Within r2SCAN meta-GGA, Pt₂Zn (P2/m, #10) is found to have a density ρ of 17.27 g/cm^3, an energy relative to competing phases of 30 meV per atom, a cohesive energy (E_coh) of 4.70 eV/atom and a density of states at the Fermi level of 0.56 per eV per atom.
LaAgPd₅ThS₈ (Pmmm, #47) was studied in r2SCAN meta-GGA, where its density ρ equals 6.67 g/cm^3, its energy relative to competing phases equals 19 meV per atom, its cohesive energy (E_coh) equals 4.65 eV/atom and its density of states at the Fermi level equals 0.21 per eV per atom.
Within r2SCAN meta-GGA, LaZr₂N₃ (P6₃/mmc, #194) is found to have a density ρ of 7.34 g/cm^3, an energy relative to competing phases of 20 meV per atom, a cohesive energy (E_coh) of 6.76 eV/atom and a density of states at the Fermi level of 0.25 per eV per atom.
AlVO₃ (R3c, #161) was studied in r2SCAN meta-GGA, where its density ρ equals 4.50 g/cm^3, its energy relative to competing phases equals 59 meV per atom and its cohesive energy (E_coh) equals 6.28 eV/atom.
Cr₂Ti₂O₇ (P2₁/c, #14) was studied in r2SCAN+U, where its density ρ equals 4.60 g/cm^3 and its energy relative to competing phases equals 46 meV per atom.
Cs3CuWSeS4 (P21/m) was studied in r2SCAN+rVV10, where its density ρ equals 4.09 g/cm^3, its energy relative to competing phases equals 41 meV per atom and its cohesive energy (E_coh) equals 4.05 eV/atom.
NaSr₂Ir₆Be₂B₄ (Fddd, #70) was studied in r2SCAN meta-GGA, where its density ρ equals 10.06 g/cm^3, its energy relative to competing phases equals 114 meV per atom, its cohesive energy (E_coh) equals 5.84 eV/atom and its density of states at the Fermi level equals 0.24 per eV per atom.
Within r2SCAN meta-GGA, ScHf₂ZrN₅ (Cmcm, #63) is found to have a density ρ of 8.74 g/cm^3, an energy relative to competing phases of 8 meV per atom and a cohesive energy (E_coh) of 7.08 eV/atom.
Within r2SCAN+rVV10, Hf₅Ti₈Se₁₂S₁₄ (P-3m1, #164) is found to have a density ρ of 5.24 g/cm^3, an energy relative to competing phases of 46 meV per atom, a cohesive energy (E_coh) of 5.29 eV/atom and a density of states at the Fermi level of 0.20 per eV per atom.
V₂W₄O₁₇ (C2/m, #12) was studied in r2SCAN meta-GGA, where its density ρ equals 5.16 g/cm^3, its energy relative to competing phases equals 37 meV per atom and its cohesive energy (E_coh) equals 6.22 eV/atom.
Within r2SCAN meta-GGA, Mn₂Co₂PdSb₂ (P-4m2, #115) is found to have a density ρ of 8.42 g/cm^3, an energy relative to competing phases of 71 meV per atom, a cohesive energy (E_coh) of 3.81 eV/atom and a density of states at the Fermi level of 0.34 per eV per atom.
FeNiB (P4/mbm, #127) was studied in r2SCAN meta-GGA, where its density ρ equals 7.83 g/cm^3, its cohesive energy (E_coh) equals 5.37 eV/atom and its density of states at the Fermi level equals 0.685 per eV per atom.
Within r2SCAN meta-GGA, ZrCo₂Al₅ (I4/mmm, #139) is found to have a density ρ of 4.99 g/cm^3, an energy relative to competing phases of 14 meV per atom, a cohesive energy (E_coh) of 4.66 eV/atom and a density of states at the Fermi level of 0.40 per eV per atom.
lanthanum diarsenide (P2₁/c, #14) was studied in DFT (PBEsol), where its density ρ equals 6.61 g/cm^3, its energy relative to competing phases equals -42 meV per atom and its density of states at the Fermi level equals 0.04 per eV per atom. Experiment gives LaAs2 (high-temperature LaAs2 type (above 750 C), C2/c) a density of 6.389 g/cm³ (B2/b setting, gamma = 135.16 deg, X-ray diffraction).
Within DFT (PBEsol), CsHf₈Zr₄N₁₆ (R-3m, #166) is found to have a density ρ of 7.69 g/cm^3, an energy relative to competing phases of 76 meV per atom and a density of states at the Fermi level of 0.25 per eV per atom.
Within r2SCAN meta-GGA, TiAsS₂ (P-3m1, #164) is found to have a density ρ of 3.58 g/cm^3, an energy relative to competing phases of 3 meV per atom, a cohesive energy (E_coh) of 4.49 eV/atom and a density of states at the Fermi level of 0.10 per eV per atom.
Within r2SCAN+rVV10, EuHg₄P₁₂Te (P-6, #174) is found to have a density ρ of 6.07 g/cm^3, an energy relative to competing phases of 101 meV per atom, a cohesive energy (E_coh) of 2.92 eV/atom and a density of states at the Fermi level of 0.19 per eV per atom.
Within r2SCAN meta-GGA, SrSn (Cmcm, #63) is found to have a density ρ of 4.91 g/cm^3, an energy relative to competing phases of -77 meV per atom, a cohesive energy (E_coh) of 3.32 eV/atom and a density of states at the Fermi level of 0.37 per eV per atom. In the lab, it shows a density of 5.02 g/cm³ (CrB type, X-ray diffraction).
Co₂NiPt₃ (C2/m, #12) was studied in r2SCAN meta-GGA, where its density ρ equals 15.69 g/cm^3, its energy relative to competing phases equals 49 meV per atom, its cohesive energy (E_coh) equals 5.28 eV/atom and its density of states at the Fermi level equals 0.65 per eV per atom.
Within r2SCAN+rVV10, bismuth diselenide (C2/m, #12) is found to have a density ρ of 7.27 g/cm^3, an energy relative to competing phases of 16 meV per atom and a cohesive energy (E_coh) of 2.98 eV/atom.
Within r2SCAN meta-GGA, GdGe₃₉AsSe₃₂S₇ (P1, #1) is found to have a density ρ of 4.89 g/cm^3, an energy relative to competing phases of 96 meV per atom and a cohesive energy (E_coh) of 3.46 eV/atom.
Li2ZnSnTe4 (I-4) was studied in r2SCAN+rVV10, where its density ρ equals 4.75 g/cm^3, its energy relative to competing phases equals 2 meV per atom and its cohesive energy (E_coh) equals 2.95 eV/atom.
Within r2SCAN meta-GGA, HgAl₄ (Cmcm, #63) is found to have a density ρ of 5.71 g/cm^3, an energy relative to competing phases of 26 meV per atom, a cohesive energy (E_coh) of 2.94 eV/atom and a density of states at the Fermi level of 0.35 per eV per atom.
Sc3Zr6GaGe7Te (Pmmn) was studied in r2SCAN+rVV10, where its density ρ equals 6.59 g/cm^3, its energy relative to competing phases equals 38 meV per atom, its cohesive energy (E_coh) equals 5.52 eV/atom and its density of states at the Fermi level equals 0.45 per eV per atom.
ZnHf₆N₃ (P2₁/m, #11) was studied in r2SCAN meta-GGA, where its density ρ equals 12.84 g/cm^3, its energy relative to competing phases equals 93 meV per atom, its cohesive energy (E_coh) equals 6.60 eV/atom and its density of states at the Fermi level equals 0.44 per eV per atom.
Cd2TiO4 (Fd-3m) was studied in r2SCAN meta-GGA, where its density ρ equals 6.15 g/cm^3, its energy relative to competing phases equals 50 meV per atom and its cohesive energy (E_coh) equals 4.71 eV/atom.
ThCo₃ (Cmcm, #63) was studied in r2SCAN meta-GGA, where its density ρ equals 10.52 g/cm^3, its energy relative to competing phases equals 161 meV per atom, its cohesive energy (E_coh) equals 4.97 eV/atom and its density of states at the Fermi level equals 0.73 per eV per atom.
Within r2SCAN meta-GGA, ordered CuMn₂Te₀.₅Se₃S₀.₅ (R-3m, #166) is found to have a density ρ of 5.63 g/cm^3, an energy relative to competing phases of 41 meV per atom, a cohesive energy (E_coh) of 3.55 eV/atom and a density of states at the Fermi level of 0.42 per eV per atom.
Within r2SCAN+rVV10, NaOH·H2O (Pbca) is found to have a density ρ of 1.89 g/cm^3, an energy relative to competing phases of -13 meV per atom and a cohesive energy (E_coh) of 3.60 eV/atom. In the lab, it shows a density of 1710 kg/m³.
Within r2SCAN meta-GGA, Co3Ge (Pm-3m) is found to have a density ρ of 8.92 g/cm^3 and a density of states at the Fermi level of 0.69 per eV per atom.
Within r2SCAN+rVV10, GaAlSe₃ (R3m, #160) is found to have a density ρ of 4.85 g/cm^3, an energy relative to competing phases of 11 meV per atom and a cohesive energy (E_coh) of 3.81 eV/atom.
LuHf₂Re₆ (R-3m, #166) was studied in r2SCAN meta-GGA, where its density ρ equals 17.51 g/cm^3, its energy relative to competing phases equals 20 meV per atom, its cohesive energy (E_coh) equals 7.31 eV/atom and its density of states at the Fermi level equals 0.85 per eV per atom.